First-principles data

Q: What does r²SCAN give for Ga<sub>3</sub>Sn (space group I4/mmm)?
A: The electrons per atom (filled shells, Sn 5p) is 2.2 and the band centre from the Fermi level (filled shells, Sn 5p) is -3.83 eV.

Task: estimate the r²SCAN result for LaCoGe<sub>3</sub> (space group I4mm).
Answer: electrons per atom (filled shells, La 5d) 2.2, band centre from the Fermi level (filled shells, La 5d) -3.29 eV, electrons per atom (filled shells, La 4f) 0.2, band centre from the Fermi level (filled shells, La 4f) -1.77 eV, electrons per atom (filled shells, Co 3d) 8.0 and band centre from the Fermi level (filled shells, Co 3d) -1.83 eV

Task: estimate the r²SCAN result for Rb<sub>4</sub>LiF<sub>6</sub> (space group Cc).
Answer: mean Bader basin volume (Rb) 26.5 Å³, mean Bader basin volume (Li) 2.9 Å³ and mean Bader basin volume (F) 18.0 Å³

Task: estimate the r2SCAN+rVV10 shifted to the HSE06 gap result for CH<sub>7</sub>N<sub>7</sub>O<sub>4</sub> (space group P-1).
Answer: onset of direct absorption at 1 per μm 3.65 eV, calculated onset above band gap 0.03 eV, onset of direct absorption at 10 per μm 4.58 eV, direct absorption at 589 nm 0.00 per μm and efficiency of an ideal solar cell 0.5 μm thick by direct absorption 0.6 %

Q: What does r2SCAN+U+rVV10 give for CsTiSnBr<sub>6</sub> (space group C2)?
A: The electrons per atom (filled shells, Cs 5p) is 6.0, the band centre from the valence band top (filled shells, Cs 5p) is -7.69 eV, the electrons per atom (filled shells, Ti 3d) is 2.4, the band centre from the valence band top (filled shells, Ti 3d) is -2.08 eV, the electrons per atom (filled shells, Sn 5s) is 1.9 and the band centre from the valence band top (filled shells, Sn 5s) is -5.05 eV.

Q: What does r²SCAN give for La<sub>4</sub>Ni<sub>3</sub>Ge (space group Pmm2)?
A: The permittivity at 633 nm (ε1) is 1.8 and the permittivity at 633 nm (ε2) is 23.

Task: estimate the r²SCAN result for La<sub>2</sub>Rh<sub>4</sub>GeSb<sub>3</sub> (space group P-4m2).
Answer: energy of formation -0.9 eV per atom

Task: estimate the r²SCAN result for LaPd2PtP (space group P4/nmm).
Answer: absorption of a small sphere in water (400 to 700 nm) 17 μm²/μm³ and absorption of a small sphere in water (700 to 1350 nm) 6.4 μm²/μm³